Computed values

ZnRhZrMg [F-43m]; N12-SX; DOS near EF (about ±0.2 eV): 0.502 states/eV per atom; mean magnitude of the group velocity on the Fermi surface: 5.685 10⁵ m/s
VW2N3 [Cm]; PBEsol; DOS near EF (about ±0.2 eV): 0.504 states/eV per atom; Voigt–Reuss–Hill shear modulus: 230.1 GPa; polycrystalline Young's modulus (Hill): 577.2 GPa; direction-averaged ωp: 6.342 eV; bulk resistivity × MFP, directional mean: 6.684 10⁻¹⁶ Ω m²; Hill-averaged Poisson ratio: 0.254